compound, space group, theory, lowest ω_opt(Γ) (< 0 if imaginary) [cm-1]
ZnMgPI, #156, DFT-PBEsol, 61.51
sodium niobate, #161, MACE-MPA-0+D3(BJ) (machine-learned potential), 100.0